With r2SCAN, we obtain for tetragonal Os1 Pt3 Si2 (P-4m2) a shear modulus μ of 79 GPa and a Young's modulus (Y) of 213 GPa. Calculations on HfGe4O10 (C2/m) with PBEsol yield a shear modulus μ of 95 GPa and a Young's modulus (Y) of 238 GPa. With r²SCAN+rVV10, we obtain for triclinic Se4 Sn1 Te8 Zn11 (P1) a shear modulus μ of 21 GPa and a Young's modulus (Y) of 55 GPa. Calculations on hexagonal Ge1 Na1 P1 (P63mc) with r2SCAN yield a shear modulus μ of 31 GPa and a Young's modulus (Y) of 75 GPa. Calculations on trigonal Bi1 Ca1 Lu3 O13 Si3 (P-3) with r2SCAN yield a shear modulus μ of 60 GPa and a Young's modulus (Y) of 157 GPa. With r2SCAN, we obtain for orthorhombic Mg1 O8 Pt2 Zn3 (Cmm2) a shear modulus μ of 61 GPa and a Young's modulus (Y) of 163 GPa. With r2SCAN, we obtain for cubic Ir1 Pa1 Sn1 (F-43m) a shear modulus μ of 53 GPa and a Young's modulus (Y) of 142 GPa. Calculations on triclinic Al4 O8 Sn1 (P-1) with r2SCAN yield a shear modulus μ of 79 GPa and a Young's modulus (Y) of 203 GPa. Calculations on monoclinic Al2 Ba1 Ca1 Li2 N4 (P21/c) with r2SCAN yield a shear modulus μ of 62 GPa and a Young's modulus (Y) of 151 GPa. With r2SCAN, we obtain for cubic Be1 Cu1 (P213) a shear modulus μ of 26 GPa and a Young's modulus (Y) of 75 GPa. With r²SCAN+rVV10, we obtain for orthorhombic O4 Rb1 Tc1 (Pbcn) a shear modulus μ of 7 GPa and a Young's modulus (Y) of 19 GPa. With r²SCAN+rVV10, we obtain for tetragonal Br1 Nd1 O1 (P4/nmm) a shear modulus μ of 32 GPa and a Young's modulus (Y) of 79 GPa. Calculations on rhombohedral Ca1 F6 Ge1 (R-3) with r2SCAN yield a shear modulus μ of 18 GPa and a Young's modulus (Y) of 36 GPa. With r2SCAN, we obtain for rhombohedral C1 Sc1 Ta1 (R-3m) a shear modulus μ of 55 GPa and a Young's modulus (Y) of 145 GPa. With r²SCAN+rVV10, we obtain for LiBiO2(OH)2 (C2/c) a shear modulus μ of 24 GPa and a Young's modulus (Y) of 63 GPa. Calculations on monoclinic O9 V5 (C2/m) with r2SCAN yield a shear modulus μ of 61 GPa and a Young's modulus (Y) of 159 GPa. With r2SCAN, we obtain for Pt3In5 (R-3m) a shear modulus μ of 35 GPa and a Young's modulus (Y) of 95 GPa. With r2SCAN, we obtain for triclinic Ga1 Ge2 Lu3 Mg2 O12 (P1) a shear modulus μ of 98 GPa and a Young's modulus (Y) of 252 GPa. Calculations on trigonal Re1 Ti2 (P-3m1) with r2SCAN yield a shear modulus μ of 75 GPa and a Young's modulus (Y) of 199 GPa. Calculations on orthorhombic Co2 Li3 Mn3 O8 (Fmm2) with r²SCAN+U yield a shear modulus μ of 74 GPa and a Young's modulus (Y) of 189 GPa. Calculations on orthorhombic Sc2 Se2 Te1 (Fdd2) with r²SCAN+rVV10 yield a shear modulus μ of 33 GPa and a Young's modulus (Y) of 81 GPa. Calculations on orthorhombic Cd3 Cs2 S4 (Ibam) with r2SCAN yield a shear modulus μ of 12 GPa and a Young's modulus (Y) of 31 GPa. With r2SCAN, we obtain for tetragonal Fe1 Pt8 (I4/mmm) a shear modulus μ of 87 GPa and a Young's modulus (Y) of 235 GPa. Calculations on tetragonal Se2 Sn1 (P42/nmc) with r²SCAN+rVV10 yield a shear modulus μ of 13 GPa and a Young's modulus (Y) of 34 GPa. Calculations on trigonal Co5 Ge1 (P-3m1) with r2SCAN yield a shear modulus μ of 87 GPa and a Young's modulus (Y) of 226 GPa. With r2SCAN, we obtain for Zr2Co2In (P4/mbm) a shear modulus μ of 61 GPa and a Young's modulus (Y) of 157 GPa. Calculations on monoclinic Mg25 Se27 Sn1 (Cm) with r²SCAN+rVV10 yield a shear modulus μ of 16 GPa and a Young's modulus (Y) of 44 GPa. With r²SCAN+rVV10, we obtain for rhombohedral As2 Ga2 Mg6 Se5 (R-3m) a shear modulus μ of 45 GPa and a Young's modulus (Y) of 110 GPa. With r2SCAN, we obtain for rhombohedral β-CuSCN a shear modulus μ of 17 GPa and a Young's modulus (Y) of 45 GPa. Calculations on Rb4Sr2ZrNbO7N (P1) with r²SCAN+rVV10 yield a shear modulus μ of 15 GPa and a Young's modulus (Y) of 40 GPa. Calculations on orthorhombic F4 Rb1 Sc1 (Cmcm) with r2SCAN yield a shear modulus μ of 19 GPa and a Young's modulus (Y) of 49 GPa. Calculations on LuCu2O4 (I41/a) with r²SCAN+U+rVV10 yield a shear modulus μ of 78 GPa and a Young's modulus (Y) of 205 GPa.